Compound; Space group; System; Theory; Remark; Result; experimental value
tetragonal Fe1 Zn2(110); #139; 7.3 Å film; PBEsol+DMFT; -; "largest persistent d-electron local moment in the paramagnet 2.221 Bohr magnetons; max. instantaneous d moment 2.488 Bohr magnetons"; -
tetragonal P2 Pa1; #129; neutral Pa vacancy (V_Pa), 24-atom cell; LDA+SOC; -; electronic density of states near the Fermi level (within about 0.4 eV) 0.712 states/eV per atom; -
hexagonal Ba1 Pd1 Te1; #194; -; HSE06; -; "calculated widest band gap in the vicinity of the Fermi level 0.648 eV; calculated E_LUMO − E_HOMO 0.648 eV"; -
Mo3Ru2Ni; P-6m2; neutral Mo vacancy (next to 6 Mo, 3 Ni and 3 Ru), 54-atom cell, from the pure elements; HSE06; doubtful: it includes the strain energy of another functional's geometry; ΔE_f 2.40 eV; -
orthorhombic Ag1 Al3 Y2 Zn4; #21; Mg-on-Zn substitution (Mg_Zn) (site 2 of 3), 1 in 12; r2SCAN; doubtful; electronic density of states near the Fermi level (within about 0.4 eV) 0.359 states/eV per atom; -
monoclinic Ag2 Ba2 S2 Se1(001); #12; 11.9 Å film; PBEsol; -; surface energy σ 0.32 J m-2; -
monoclinic C2 N2 Ti5 V3(010); #8; 6.8 Å film; SOGGA; -; net magnetic moment μ 0.17 μB per atom; -
tetragonal Cu1 Pt6 Zr1; #123; neutral Cu antisite on the Pt site (Cu_Pt) (next to 4 Cu and 8 Pt), 32-atom cell, from the pure elements; PBEsol; -; ΔE_f 0.15 eV; -
Mg2CdZnS4; P3m1; Ga substituting for Cd (site 2 of 2), 1 in 6; r2SCAN; -; "lattice parameter a 3.988 Å; lattice parameter c 26.14 Å; mean dopant-site bond length (CN = 4) 2.362 Å; relative variation of the volume per atom -0.120 %"; -
monoclinic Mg1 Na6 Sn2(001); #12; 9.2 Å film; r2SCAN; -; "average nearest-neighbour interatomic distance 3.075 Å; geometric slab thickness excluding atomic radii 6.626 Å; minimum interatomic distance 2.781 Å"; -
tetragonal Ca3 Y1(101); #129; 11.1 Å film; HSE06; -; electronic density of states near the Fermi level (within about 0.2 eV) 1.016 states/eV per atom; -
monoclinic Cr3 K1 S5; #12; neutral S vacancy (V_S) (site 4 of 5), 36-atom cell; HSE06; not the ground state; "calculated E_LUMO − E_HOMO 0.492 eV; total spin moment m_s of the cell 38 Bohr magnetons; maximum local spin moment 3.468 Bohr magnetons"; -
monoclinic Mg2 S3 Zn1; #9; In-on-Mg substitution (In_Mg) (site 2 of 2), 1 in 12; r2SCAN; -; "total spin moment m_s of the cell 1 Bohr magnetons; maximum local spin moment 0.247 Bohr magnetons"; -
monoclinic I1 Na1 O4; #15; Ca-on-Na substitution (Ca_Na), 1 in 4; r2SCAN; -; "lattice parameter a 7.497 Å; cell length b 11.72 Å; lattice parameter c 5.302 Å; mean dopant-site bond length (CN = 8) 2.478 Å; relative variation of the volume per atom -0.205 %"; -
monoclinic Ga4 Ir2 Sc3; #12; -; r2SCAN; -; electronic density of states near the Fermi level (within about 0.2 eV) 0.449 states/eV per atom; -
tetragonal Cu2 La1 Zn2; #139; Mn-on-Cu substitution (Mn_Cu), 1 in 10; r2SCAN; -; "electronic density of states near the Fermi level (within about 0.4 eV) 0.657 states/eV per atom; spin polarization P close to the Fermi level -6.20 %; total spin moment m_s of the cell 3.015 Bohr magnetons; maximum local spin moment 3.905 Bohr magnetons"; -
monoclinic Hf1 Pt1 Se3 Te1; #12; two-dimensional crystal, 1 layer; r2SCAN+D3(BJ); -; E_form -0.75 eV per atom; -
sinoite (Si2N2O); -; -; LAK; -; "onset of the high-absorption region (α ≥ 10/μm) 7.538 eV; reflectance R at λ = 589 nm 7.686 %; index of refraction n for 589 nm light 1.767; k (589 nm) 0.000; index of refraction n for 193 nm light 2.051; k (193 nm) 0.007"; refractive index = 1.74 (sinoite, at 589 nm, least principal value)
cubic Fe5 Hf1; #216; neutral Hf vacancy (V_Hf), 24-atom cell, Fe-rich; MACE-MPA-0 (machine-learned potential); -; ΔE_f 3.76 eV; -
monoclinic Lu1 Nb1 O4(110); #12; 11.3 Å film; r2SCAN; -; electron affinity 2.75 eV; -
orthorhombic Al1 F7 Mg1 Na2; #74; S-on-F substitution (S_F) (next to 1 Al), 1 in 28; PBEsol; -; substitution energy E_sub 5.97 eV; -
tetragonal Pt2Si; -; Zn-on-Pt substitution (Zn_Pt), 6.25% Zn; LDA; -; electronic density of states near the Fermi level (within about 0.4 eV) 0.328 states/eV per atom; -
thortveitite-type In2Si2O7; -; Se-on-In substitution (Se_In), 1 in 6; r2SCAN; -; "lattice parameter a 6.737 Å; cell length b 8.649 Å; lattice parameter c 4.656 Å; mean dopant-site bond length (CN = 6) 2.289 Å; relative variation of the volume per atom 0.014 %"; -
trigonal Al1 Co2 Si2(10-10); #164; 13.5 Å film; r2SCAN; -; work function φ 4.77 eV; -
monoclinic In5 N2 P3; #8; -; r2SCAN; -; "lattice parameter a 13.07 Å; cell length b 3.913 Å; lattice parameter c 9.583 Å"; -
Br2 S2 Zr1; -; Cl-on-Br substitution (Cl_Br) in a sheet, 25% Cl; HSE06; -; "lattice parameter a 6.744 Å; cell length b 12.03 Å; thickness between the outermost atoms 3.946 Å; mean dopant-site bond length (CN = 2) 2.615 Å; relative variation of the area per atom -1.716 %"; -
monoclinic Ag2 Ba2 Ca1 S4(010); #12; 4.0 Å film; r2SCAN; -; valence band maximum below the vacuum level 3.98 eV; -
Ti2MoAl8Ni; P3m1; -; optB88-vdW; doubtful: it includes the strain energy of another functional's geometry; E_form -0.27 eV per atom; -
Sr2InSbO6; C2/m; P substituting for O (3-fold site), 1 in 18; HSE06; doubtful: it includes the strain energy of another functional's geometry; substitution energy E_sub 6.44 eV; -
monoclinic Ge3 Si13; #5; neutral Ge vacancy (V_Ge) (site 2 of 2), 48-atom cell; HSE06; -; calculated E_LUMO − E_HOMO 0.166 eV; -
tetragonal Co3 Cr1; #123; neutral Cr vacancy (V_Cr), 32-atom cell; PBEsol; doubtful; "electronic density of states near the Fermi level (within about 0.4 eV) 1.437 states/eV per atom; spin polarization P close to the Fermi level -19.43 %; total spin moment m_s of the cell 22.17 Bohr magnetons; maximum local spin moment 1.540 Bohr magnetons"; -
Al8P5As3; Cm; Se substituting for P (site 3 of 4), 1 in 10; PBEsol; -; "calculated widest band gap in the vicinity of the Fermi level 1.530 eV; calculated E_LUMO − E_HOMO 0.000 eV"; -